Calculated properties

crystal; space group; system; method; remark; result
ZrTa2AlC2; P63/mmc; neutral H interstitial, 48-atom cell; GGA-PBEsol; doubtful: the average over energy may be far from the value at the Fermi level itself, and can even change the other way; density of states within about 0.4 eV of the Fermi energy 0.279 states/eV per atom
Cs₂AlHF₄; P4/mmm; -; SevenNet-l3i5 (machine-learned potential); -; formation enthalpy -2.64 eV/atom
In2PSb; P-1; Te substituting for P (6-fold site), 1 in 9; OFR2; -; density of states within about 0.4 eV of the Fermi energy 0.331 states/eV per atom
InGaNAs; Pmc2₁; Si replacing N, sublattice concentration 1/8; GGA-PBEsol; doubtful: the moment doesn't fit the electron count, so bands are partly filled on this k-mesh; "net spin magnetic moment per cell 0.613 μB; max. atomic spin moment m_s 0.094 μB"
Ta₂Mo₃C₂N₃; P3m1; -; r²SCAN; -; "a-axis length 5.844 Å; c-axis lattice parameter 14.21 Å"
Rh₂Cu₅; P-1; neutral Cu vacancy defect (next to 9 Cu and 3 Rh), in the copper-rich limit, using a cell of 28 atoms; r²SCAN; -; formation enthalpy 1.38 eV
In₄Ga₂Se₅S; P3m1; neutral S-on-Se antisite defect (site 2 of 5), 36-atom host supercell, chemical potentials taken from the elemental phases; LDA; doubtful: it includes the strain energy of another functional's geometry; formation enthalpy -0.29 eV
YPt₂Cu; I4/mmm; (100) facet, t_film = 10.2 Å; HSE03; -; calculated energy gap 0.00 eV